Simulation summary

We ran GGA-PBEsol on rutile HfO$_2$(100) (12.0-Å-thick slab) and found that its ionization potential is 7.70 eV.

When ordered AlP$_{0.5}$As$_{0.5}$(010) (space group Cm, #8) (4.0-Å-thick slab) is calculated with GGA-PBE, the surface energy is 0.63 J/m2.

We ran PBE+D3 on CaCdCl$_4$ (space group C2/m, #12) and found that its lowest optical phonon at the zone centre (negative if imaginary) is 50.23 cm⁻¹.

We ran SevenNet-l3i5+D3(BJ) (machine-learned potential) on WMoS$_2$Se$_2$ (space group Pm, #6) (remark: without LO-TO splitting) and found that its highest zone-center phonon is 415 cm-1.

When K4ICl3 (space group Pm-3m) is calculated with PBE0@PBE, the calculated widest gap near the Fermi level is 6.447 eV and the calculated gap between filled and empty levels is 6.447 eV.

We ran DFT-LDA on NbW$_2$CN$_2$(11$\bar{2}$0) (space group P$\bar{6}$m2, #187) (5.8-Å-thick slab) and found that its mean distance to the nearest neighbour is 2.079 Å, its distance between the film's outermost nuclei is 4.199 Å and its shortest distance between two atoms is 2.019 Å.

When FeB-type TiSi(001) (space group Pnma, #62) (9.9-Å-thick slab) is calculated with GGA-PBE, the work function is 3.82 eV.

When a neutral interstitial hydrogen atom in ordered Sc$_{0.5}$Al$_{0.5}$N (space group R$\bar{3}$m, #166) (28-atom supercell, referenced to the pure elements) is calculated with GGA-PBEsol, the formation energy is 1.83 eV.

We ran r²SCAN on α-Hf(10$\bar{1}$0) (16.4-Å-thick slab) and found that its mean distance to the nearest neighbour is 3.104 Å, its distance between the film's outermost nuclei is 14.55 Å and its shortest distance between two atoms is 3.086 Å.

When a sheet of WMoO4 is calculated with r²SCAN, the electron affinity is 5.51 eV.

We ran DFT-LDA on a hafnium atom occupying a tin lattice site (site 1 of 2) in Sn$_2$Si$_3$GeN$_8$ (space group Pm, #6) (1-in-4 replacement) (remark: doubtful: it includes the strain energy of another functional's geometry) and found that its substitution energy is -4.02 eV.

When an indium atom occupying a silicon lattice site (site 3 of 3) in moissanite-6H (SiC) (1-in-24 replacement) is calculated with PET-OMAD-S+D3(BJ) (machine-learned potential), the substitution energy is 4.34 eV.

When ordered RbCl$_{0.5}$Br$_{0.5}$(110) (space group P4/mmm, #123) (8.7-Å-thick slab) is calculated with GGA-PBE, the surface energy is 0.15 J/m2.

When an antimony atom occupying a molybdenum lattice site (site 2 of 3) in a sheet of TaMo$_3$Se$_8$ (1-in-9 replacement) is calculated with r²SCAN, the density of states within about 0.4 eV of the Fermi level is 0.301 states/eV per atom.

When an arsenic atom occupying a sulfur lattice site (3-fold site) in PbZnS$_2$ (space group R3m, #160) (1-in-14 replacement) is calculated with r2SCAN+rVV10, the net spin moment of the cell is 0.925 μB and the largest spin moment on one atom is 0.292 μB.

We ran GGA-PBEsol on MnTaO$_4$ (space group C2/m, #12) and found that its magnetic moment is 0.67 μB/atom.

We ran PET-OMat-S (machine-learned potential) on the (11-20) surface of TaMoCN (space group P3m1) (5.9 Å film) and found that its surface energy is 2.01 J/m2.

When a two-dimensional (2D) nanosheet of beta-MgCl$_2$ (space group P$\bar{3}$m1, #164) (number of layers: 1) is calculated with rVV10, the formation energy is -2.04 eV/atom.

When Ir$_3$TeSe$_5$ (space group Cm, #8) is calculated with PET-OMat-S (machine-learned potential), the formation energy is -0.30 eV/atom.

We ran WC on Ca$_2$N(11$\bar{2}$0) (space group R$\bar{3}$m, #166) (8.9-Å-thick slab) and found that its density of states within about 0.2 eV of the Fermi level is 0.349 states/eV per atom.

We ran GGA-PBE on the (110) surface of MnNiAgGa (space group P4mm) (6.1 Å film) and found that its mean distance to the nearest neighbour is 2.527 Å, its distance between the film's outermost nuclei is 4.401 Å and its shortest distance between two atoms is 2.347 Å.

We ran optB88-vdW on a neutral nitrogen vacancy defect (site 2 of 3) in AlB$_4$N$_3$P$_2$ (space group Cm, #8) (supercell size: 30 atoms) and found that its density of states within about 0.4 eV of the Fermi level is 0.128 states/eV per atom.

We ran SevenNet-l3i5 (machine-learned potential) on RhCo$_4$Ni$_2$ (space group R3m, #160) and found that its shear modulus (Hill average) is 81.54 GPa, its Young's modulus (Hill average) is 217.4 GPa, its elastic constant C11 is 366.3 GPa, its elastic constant C12 is 169.3 GPa, its elastic constant C13 is 128.9 GPa and its elastic constant C33 is 366.1 GPa.

We ran GGA-PBE on KY$_2$AgO$_4$(010) (space group C2/m, #12) (6.8-Å-thick slab) and found that its electron affinity is 1.40 eV.

When Nb$_4$C$_3$(11$\bar{2}$0) (space group R3m, #160) (4.7-Å-thick slab) is calculated with GGA-PBE (remark: doubtful: it includes the strain energy of another functional's geometry), the surface energy is 3.01 J/m2.

When Mg$_8$S$_6$TeSe (space group Pm, #6) is calculated with PBE0@PBE, the calculated band gap is 3.63 eV.

We ran PW91 on a silicon-on-phosphorus substitution (Si_P) in SnMg₂PCl₃ (space group P4/mmm) (1 of 4 replaced) and found that its density of states within about 0.4 eV of the Fermi level is 0.093 states/eV per atom.

When TiMoN(100) (space group I$\bar{4}$m2, #119) (8.5-Å-thick slab) is calculated with DFT-LDA, the density of states within about 0.2 eV of the Fermi level is 0.755 states/eV per atom.

We ran GGA-PBE on ZrGeO$_4$(100) (space group I$\bar{4}$m2, #119) (5.8-Å-thick slab) and found that its mean distance to the nearest neighbour is 1.878 Å, its distance between the film's outermost nuclei is 4.727 Å and its shortest distance between two atoms is 1.759 Å.

When K$_4$NiPdAs$_4$ (space group C2/m, #12) is calculated with GGA-PBEsol, the formation energy is -0.45 eV/atom.

We ran GGA-PBEsol on a gold atom occupying a zinc lattice site in ordered Mg$_{0.5}$Zn$_{0.5}$O (space group R$\bar{3}$m, #166) (biaxially strained by -1.5% in the (0001) plane ({111} in cubic notation), 12.5% replaced by gold) and found that its lattice constant a is 2.963 Å, its lattice constant c is 15.05 Å, its mean distance from the doped site to its 6 nearest neighbours is 2.281 Å and its change in volume per atom is 2.022 %.

We ran GGA-PBEsol on YNbO$_4$(100) (space group P2$_1$, #4) (5.1-Å-thick slab) and found that its ionization potential is 6.78 eV.